Simulation summary

Task: estimate the r2SCAN+rVV10 result for the etch step (*O)(*Si)(*SiH)SiH + HCl(g) → (*Si)(*SiH)SiHCl + *OH (HCl breaking the Si-O back bond; O inserted in one of its back bonds) on dimerized Si(100)-(2×1) with one terminal Si-H bond per dimer atom (cell area 1.18 nm²).
Answer: zero-point correction to the activation barrier (from the adsorbed state) 0.06 eV, zero-point correction to the transition-state energy (relative to the separated reactants) 0.11 eV, zero-point correction to the adsorption energy before reaction 0.05 eV and zero-point correction to the reaction energy (from the separated reactants to the product) 0.11 eV

Q: What does DFT (r2SCAN) give for a-In-Ga-Zn-O (In:Ga:Zn = 1:1:2) containing an H_i defect (mean of the values at the individual sites) (remark: a learned potential made the glass; not checked against measurements; the RPA puts such levels lower in energy; some of its traps are shallow in r2SCAN, and may ionise in a larger cell)?
A: The transition level below conduction band (+1/-1) is -0.83 eV and the transition level below conduction band (+1/-1, after any downhill hop at each charge) is -0.86 eV.

Q: What does transition-state theory on optB88-vdW//r2SCAN+rVV10 give for the reaction O-H* + HfCp(NMe2)3 → O-Hf(C5H5)(NMe2)2* + HNMe2 (HfCp(NMe2)3 = (cyclopentadienyl)tris(dimethylamido)hafnium) at a full inhibitor layer of hexafluoroacetylacetone (enol) (bound by Hhfac + OH* → C5HO2F6* + H2O; 2.5 per nm²) on amorphous HfO2 with 6.7 OH per nm² (1.19 nm² cell, gas at 10 Pa) (remark: not checked against measurements; from a constrained structure, not a true saddle; one patch of a glass that a learned potential made; with estimated vibrations)?
A: The log10 of the rate constant of the reaction from the adsorbed state in s⁻¹ (250 °C) is -37.8.

Task: estimate the ωB97X-D3(BJ) result for gaseous SiFI⁻ (doublet, anion of: fluoroiodosilylene).
Answer: Hirshfeld charge on the Si atom -0.27 e, Hirshfeld charge on the F atom -0.29 e, Hirshfeld charge on the I atom -0.44 e, Hirshfeld spin population on the Si atom 0.85, Hirshfeld spin population on the F atom 0.06 and Hirshfeld spin population on the I atom 0.09

Q: What does DFT (r2SCAN) give for amorphous GaZnO_x with Ga/Zn = 1/2 (atomic ratio) (remark: a learned potential made the glass)?
A: The share of O atoms with coordination number 2 is 0 %, the share of O atoms with coordination number 3 is 49 %, the share of O atoms with coordination number 4 is 51 % and the share of O atoms with coordination number 5 is 0 %.

Task: estimate the optB88-vdW//rev-vdW-DF2 result for HN(CH3)2 adspecies on the Si-terminated (011) surface of IrSi (cell axes b < a < c) (remark: the same calculation in rev-vdW-DF2 missed its lab check).
Answer: adsorption energy (negative if bound) -1.70 eV and formation energy (against CH4(g), NH3(g) and H2(g)) 0.18 eV

Task: estimate the transition-state theory on r2SCAN+rVV10 result for HfCl4 adsorbed on a full inhibitor layer of acetylacetone (enol) (bound by Hacac + OH* → C5H7O2* + H2O; 2.5 per nm²), less one molecule per cell, on amorphous RuO2 film on Ru(0001) bearing 3.8 OH/nm² (model of the native oxide on Ru) (1.57 nm² supercell, gas pressure 10 Pa) (remark: not checked against measurements; one patch of a glass that a learned potential made; with estimated vibrations).
Answer: log10 of the equilibrium fractional coverage by the intact molecule, ignoring reactions (250 °C) 0.0

Q: What does DFT-PBEsol give for Mn_3 on clean Ti-terminated TiN(111) (energetically preferred flat adsorption geometry) (remark: the slab's magnetism may be an artefact)?
A: The shortest Mn-Mn distance within the cluster is 2.61 Å, the shortest distance to a surface Ti atom is 2.55 Å, the net Bader charge on the cluster is -1.40 e, the net Hirshfeld spin moment on the cluster is 10.2 μB and the adhesion energy against the free cluster frozen in this shape (positive if bound) is 8.85 eV.